Calculated properties

Within DFT (r2SCAN), an N dangling bond (backed by two Si) with added F near the interface of Si3N4 on the polar faces of GaN (5.4 Å into the amorphous Si3N4 from interface 1, the Ga face, (0001), of GaN against Si3N4) (remark: one site in one model; the site was built around H, so may be tight; a lower structure may be missing; the passivant doesn't stay bonded at the defect; the defect moves or rebonds away from this site; not checked against measurements) is found to have a F binding energy, EF at the top of the GaN valence band, reference interstitial F 4.7 Å into amorphous Si₃N₄, positive when bound of -0.77 eV, a F binding energy, EF at the center of the GaN band gap, reference interstitial F 4.7 Å into amorphous Si₃N₄, positive when bound of 0.05 eV and a F binding energy (positive if bound) relative to interstitial F 4.7 Å into amorphous Si₃N₄, Fermi level at the CBM of GaN of -0.78 eV.